Simulation summary

AlN [#186], cleavage fracture on a (10-10) plane decorated with Mg_Al substitutional defects, wurtzite-type, 1 Mg per 4 planar primitive cells (1.62 at./nm²), electrically neutral cell, fracture through the 1.79 Å gap between atomic planes, Al and N in the outermost layer of each face | PBEsol on rescaled r2SCAN geometries (remark: not checked against measurements) | change in rigid work of separation per Mg atom relative to the pure crystal -1.56 eV | maximum traction under rigid separation (estimated at the r2SCAN peak-traction opening) 39.4 GPa | estimated change in peak cohesive stress (σ_max − σ_max,pure)/σ_max,pure at the r2SCAN peak-traction opening -6.5 %
a-Si4O5N2, reaction Si-N + H2O → Si-OH + H-N of one molecule with one Si-N bond, single representative site, d(Si–N) = 1.73 Å, attacked Si coordination: 2 O + 2 N, leaving N coordination: 3 Si, ∠Si–N–Si = 131° and 131° to the breaking bond | r2SCAN+rVV10 (remark: a learned potential made the glass) | calculated zone-center band gap of the bare supercell before adding the molecule 4.25 eV | calculated E_g(Γ) of the cell in the reactant complex 4.36 eV
Ru [P63/mmc], Al-H pair (Al on Ru's site and interstitial H), 96-site supercell, 4.28 Å apart, sharing 1 host neighbour, H beside 6 Ru | r2SCAN meta-GGA | minimum H-Ru distance 1.92 Å
gas-phase dissociation HfCl(OMe)3 → Hf(OMe)3 + Cl | B2GP-PLYP-D3(BJ)//ωB97X-D3(BJ) (remark: not checked against measurements) | ΔE_diss(0 K) 5.44 eV
amorphous In-Ga-Zn oxide (In:Ga:Zn = 5:1:6), Zn atom (bonded to 5 O; 3.90 Å from the defect) at an O vacancy holding one H (charge -1; as H on metal; the missing O was bonded to 1 In, 1 Ga and 1 Zn; nearest metals Ga at 1.6 Å, In at 2.2 Å, Zn at 2.9 Å, In at 3.3 Å and In at 3.5 Å) | r2SCAN meta-GGA (remark: such values missed their lab check; a learned potential made the glass; it may ionize in a larger cell; metals trap two of the electrons, and in HSE06 such forms are almost never as stable as charge +1) | ⁶⁷Zn C_Q -12.9 MHz | quadrupole asymmetry parameter η 0.38
bare CaO(100), reaction Ca* + Hhfac(g) → Ca(hfac)* + H* (on O) at a top Ca atom (originally bonded to 5 O), 1.37 nm² cell | r2SCAN+rVV10 (remark: not checked against measurements) | reaction energy of ligand uptake -3.15 eV
wurtzite-type AlN with magnesium substituted on 8.33% and titanium on 8.33% of the cation sites, (0001) film, +3% epitaxial strain, one Al40Mg4Ti4N48 SQS supercell | r2SCAN meta-GGA (remark: the same calculation in r2SCAN+rVV10 missed its lab check) | kt2 (electromechanical coupling) 22.1 %
low-density non-crystalline InGaZnO4 (mass density 5.53 g/cm³), Ga atom (with a share of the trapped electrons; neighbours O at 1.87, 1.87 and 1.88 Å; nearest metal In at 2.60 Å; 3.42 Å from the defect) at interstitial H (charge -1; as a hydroxyl; nearest metals Zn at 2.3 Å, In at 2.6 Å, Zn at 2.9 Å, In at 2.9 Å and Ga at 2.9 Å) | r2SCAN meta-GGA (remark: not checked against measurements; a learned potential made the glass; metals trap two of the electrons, and in HSE06 such forms are almost never as stable as charge +1; without the cell's charged background, about 0.2 eV higher per unit of positive charge; with the core hole its sign may differ) | initial-state contribution to the Ga 1s binding energy shift from the average over Ga atoms in the defect-free film 0.16 eV | ΔE_B(Ga 1s, initial state) with respect to the same site in the defect-free cell 0.25 eV
gas-phase reaction SnF4 + H2S → SnF3(SH) + HF | transition-state theory on r2SCAN-D4//PBE0-D3(BJ) (remark: not checked against measurements; the barrier from the reactants' complex may be much higher) | common logarithm of the pseudo-unimolecular rate constant in s⁻¹ at 200 °C with the co-reactant at 100 Pa 4.0 | common logarithm of the pseudo-unimolecular rate constant in s⁻¹ at 300 °C with the co-reactant at 100 Pa 3.8 | common logarithm of the pseudo-unimolecular rate constant in s⁻¹ at 400 °C with the co-reactant at 100 Pa 3.7
pristine Cu(111), RuO4 adsorbed on a full inhibitor layer of benzotriazole (bound by benzotriazole → C6H4N3* + ½ H2; 4.7 per nm²), simulation cell cross-section 1.48 nm² | transition-state theory on r2SCAN+rVV10 (remark: not checked against measurements; it binds more strongly between the inhibitors; the adsorbed precursor is ionized, so this holds only at about one per cell; with estimated vibrations) | activation energy of non-dissociative desorption at 250 °C (Arrhenius) 0.63 eV | base-10 logarithm of the Arrhenius A factor for non-dissociative desorption in s⁻¹ at 250 °C 15.4 | log10[k_des,mol (s⁻¹)] at 150 °C 7.8 | log10[k_des,mol (s⁻¹)] at 250 °C 9.3 | log10[k_des,mol (s⁻¹)] at 350 °C 10.3
isolated neutral Mg–Ba diatomic system, lowest-energy state found, classical scattering from the repulsive branch, as a function of c.m. collision energy | scalar-relativistic PBE0 (remark: not checked against measurements) | MTCS at 100 eV 4.39 Å² | MTCS at 300 eV 2.40 Å² | MTCS at 1000 eV 1.19 Å² | MTCS at 3000 eV 0.557 Å²
N2 elimination from gaseous Ir(CO)(N2)⁺ yielding Ir(CO)⁺ | ωB97M-V//ωB97X-D3(BJ) (remark: not checked against measurements) | 0 K dissociation energy 1.35 eV
monoclinic (P21/c) ZrO2 with Gd on 12.5% of the cation sites and Ta on 12.5% of the cation sites, stress-free, one quasi-random Zr24Gd4Ta4O64 cell | HSE06 hybrid DFT (remark: not checked against measurements) | smallest pseudocubic lattice constant 5.172 Å | intermediate pseudo-cubic cell parameter 5.225 Å | longest pseudocubic lattice constant 5.350 Å
amorphous oxide with a metal composition of In:Ga:Zn = 3:1:1, O atom (bonded to 1 In, 1 Ga and 2 Zn; 2.74 Å from the defect) at interstitial H (charge -1; as H on metal; nearest metals In at 1.9 Å, In at 1.9 Å, Ga at 2.7 Å, Zn at 3.0 Å and Zn at 3.0 Å) | r2SCAN meta-GGA (remark: not checked against measurements; a learned potential made the glass; usually not the lowest form at this charge; includes a lasting rearrangement of the glass; without the cell's charged background, about 0.2 eV higher per unit of positive charge; with the core hole its sign may differ) | initial-state contribution to the O 1s binding energy shift from the average over O atoms in the defect-free film -0.10 eV | ΔE_B(O 1s, initial state) with respect to the same site in the defect-free cell -0.03 eV
wurtzite AlN(0001) thin film sandwiched between MoSi2(110) electrodes under short-circuit conditions, 8 cation planes thick, tetragonal MoSi2 strained to fit the film, abrupt single-domain model, polarized from bottom to top, with one N moved from the film's outermost layer into the electrode at the top interface, one per 75 Å², neutral cell, planes counted from the interface that the polarization points away from | r2SCAN+rVV10 (remark: not checked against measurements; an electrode reconstructed) | out-of-plane polar displacement of cations relative to anions in cation layer 1 0.56 Å | out-of-plane polar displacement of cations relative to anions in cation layer 2 0.58 Å | out-of-plane polar displacement of cations relative to anions in cation layer 3 0.58 Å | out-of-plane polar displacement of cations relative to anions in cation layer 4 0.58 Å | out-of-plane polar displacement of cations relative to anions in cation layer 5 0.58 Å | out-of-plane polar displacement of cations relative to anions in cation layer 6 0.58 Å
H-covered 4H-SiC(000-1) with bilayer steps, apart from the reacting sites, reaction SiH4(g) → SiH3* + H* (dissociative adsorption; SiH3 goes to the C atom and H to the Si atom) at an atom of a step's edge and a top atom bonded to it (bare Si and bare C), periodic surface cell, 2.62 nm² | ωB97M-V//r2SCAN+rVV10 (remark: not checked against measurements) | pre-reaction adsorption energy, negative when bound -0.40 eV | reaction energy ΔE, separated reactants → product -3.26 eV
a-InGaO (In:Ga = 3:1), H atom (neighbours Ga at 1.54 Å (which has 3 O); nearest O at 2.46 and 2.63 Å) at interstitial H (charge -1; as H on metal; nearest metals Ga at 1.5 Å, Ga at 3.0 Å, In at 3.0 Å, Ga at 3.1 Å and Ga at 3.2 Å) | r2SCAN meta-GGA (remark: such values missed their lab check, which had only other elements; a learned potential made the glass; usually not the lowest form at this charge) | C_Q (e²qQ/h) of ²H 0.084 MHz | quadrupole asymmetry parameter η 0.03
Sb replacing Si at the (103)[010] STGB in C11b WSi2, solute coverage of one atom per 1.00 nm² | DFT (PBEsol) (remark: not checked against measurements) | Rice-Wang change in cleavage work per impurity atom (negative when embrittling), impurity left in place on cleavage -2.12 eV
wurtzite Al0.75Sc0.25N with 8.33% Y on the cation sublattice, (0001) layer, +3% biaxial strain, one quasi-random Al32Sc12Y4N48 structure, lowest polarization-inversion path found with no constraint on the path, 48 formula units | r2SCAN+rVV10 | cell volume per cation at the saddle point 23.77 Å³ | saddle-point c/a ratio 1.419 | calculated bandgap energy (at the transition state) 2.68 eV
gaseous c-Si5H10, name: cyclopentasilane | PBE0-D3(BJ)//ωB97X-D3(BJ) (remark: this method's mean absolute error is over its lab check's limit) | adiabatic electron affinity (EA_a) 0.42 eV
monoclinic ZrO2 [P21/c], Te on O's site, on the O site with 3 Zr neighbours at a mean 2.09 Å, net spin 0 μB at charge +2 and 1 μB at charge +1, in a metastable form at charge +1 | HISS (remark: it has rearranged away from the named sites; one charge is never the lowest (negative U); the host also self-traps holes; such values missed their lab check) | E_em^vert (h⁺ capture, initial q = +1) 2.22 eV | E_abs for hole photoemission to the valence band from q = +2 (vertical) 5.62 eV
isolated Na atom on defective free-standing ML 1H-MoS2 (one V_S, upper S sublayer), landing site when arriving from above, periodic 80-atom sheet | HSE06+rVV10 on r2SCAN+rVV10 geometries | top filled electronic level, measured from the vacuum level on the side where the atom sits -5.30 eV | LUMO energy relative to the vacuum level on the atom's side -4.14 eV
polar orthorhombic (Pca21) HfO2 with Ca on 3.12% of the cation sites and compensating vacancies on 1.56% of the O sites, (111)-oriented film at +2% epitaxial strain, biaxial, one Hf31CaO63 special quasirandom structure, uniform switching in which polar layers become spacers and vice versa | r2SCAN+rVV10 | average anion displacement relative to the cations 0.506 Å | effective charge of an anion over its travel -1.94 e
the gas-phase protolysis MoF6 + N2H4 → Mo(NH2NH)F5 + HF | r2SCAN-D4//ωB97X-D3(BJ) (remark: the same calculation in ωB97M-V missed its lab check on activation energies) | activation enthalpy at 298 K relative to the separated reactants on the singlet surface 12.9 kJ/mol
second transition state in the aqueous cleavage of the Si-N bond of Si(NH2)F2-N(SiH3)2 (a cluster model of silicon nitride) by acid hydrolysis with H3O⁺, 3 further explicit waters, etchant at 1 mol/L, associative path; at this point: H transfer | ωB97M-V/SMD//B3LYP-D4 | Wiberg bond order between the central Si and the leaving N 0.78 | central Si atomic charge (IAO) 1.93 e | leaving-nitrogen IAO charge -1.32 e
an N vacancy near the interface of Si3N4 on the polar faces of GaN, 1.4 Å into the amorphous Si3N4 from interface 2, the N face, (000-1), of GaN against Si3N4, total charge +2, reaction: H in the N vacancy → the vacancy + H on a nearby anion | r2SCAN meta-GGA (remark: one path at one site in one model; only H's modes are counted; not checked against measurements) | zero-point energy of the transition state minus that of the reactant state, with hydrogen -0.112 eV | ZPE correction to E_a,fwd with D in place of H -0.079 eV | zero-point vibrational energy correction to the reverse activation barrier, ordinary hydrogen (¹H) -0.189 eV | ZPVE correction to the reverse reaction barrier with D -0.134 eV | reaction ZPE change, products minus reactants, with ¹H 0.077 eV | change in reaction energy due to zero-point energy, deuterated 0.054 eV
a-Al2O3 on a-SiO2, O atom (bonded to 3 Al at 1.78 to 1.89 Å; 5.5 Å into the amorphous Al2O3 from the interface) in a stack | r2SCAN ΔSCF on HSE06 geometries (remark: atoms' shifts narrowly missed their lab check; one small model of the interface) | E_B − ⟨E_B⟩ for O 1s (average taken inside the amorphous Al2O3) 0.49 eV
the gas-phase reaction Zr(iBu)4 → ZrH(iBu)3 + Me2C=CH2 | PBE0-D3(BJ) (remark: not checked against measurements) | enthalpy of reaction at 298 K 106.4 kJ/mol | entropy change of the reaction at 298 K and 1 bar 165 J/(mol K)
reaction Rh(cod)Cp(g) + 1/4 CH3OH(g) → Rh(s) + cod(g) + CpH(g) + 1/4 CO(g), cod: 1,5-cyclooctadiene | r2SCAN+rVV10//rev-vdW-DF2 (remark: this method missed its lab check, putting depositions too far uphill) | ΔE_elec of reaction 0.81 eV | Δ_rG at 200 °C, p_i = 1 bar for every gas -0.15 eV | Δ_rG at 300 °C, p_i = 1 bar for every gas -0.34 eV | Δ_rG at 400 °C, p_i = 1 bar for every gas -0.52 eV
Ta [Im-3m], H-N pair (interstitial H and interstitial N), 108-site supercell, 3.22 Å apart, sharing 1 host neighbour, H beside 4 Ta, N beside 6 Ta | PBEsol on rescaled r2SCAN geometries (remark: not checked against measurements) | binding energy (positive for attraction) -0.151 eV
amorphous oxide with a metal composition of In:Ga:Zn = 1:3:2, Ga atom (neighbours O at 1.81, 1.86 and 1.87 Å; H at 1.69 Å; nearest metal Ga at 2.84 Å; 1.69 Å from the defect) at an O vacancy holding one H (charge 0; as H on metal; the missing O was bonded to 2 Ga and 1 Zn; nearest metals Ga at 1.7 Å, Ga at 1.8 Å, Zn at 2.0 Å, Ga at 3.5 Å and Zn at 3.6 Å) | LAK on r2SCAN geometries (remark: a learned potential made the glass; this form is never the stable one in HSE06) | site-projected s spin magnetisation (PAW sphere) -0.006 electrons | p-orbital spin population in the atom's PAW sphere 0.002 electrons | d spin density integrated over the atom's PAW sphere 0.017 electrons
As(OEt)3 adsorbed on hydroxylated α-Al2O3(0001), with 15.3 bridging OH per nm², coverage 0.73 × 10¹⁴ cm⁻², molecular state | HSE06-D3//r2SCAN+rVV10 (remark: not checked against measurements) | adsorption energy, negative when adsorption is favourable -1.21 eV